r²SCAN-D4/SMD//B3LYP-D4 with no outer waters run on aqueous conversion of [Hg(C6H5N3)(H2O)5]²⁺ (distorted octahedral, singlet, ligand bound by 1 ring N, protonated at ring N) to [Hg(C6H5N3)(H2O)4]²⁺ (square pyramidal, singlet, ligand bound by 1 ring N, protonated at ring N), balanced by liquid water; ligand, in any protonation state: benzotriazole (remark: not checked against measurements) finished: ΔG°(25 °C) = 0.6 kJ/mol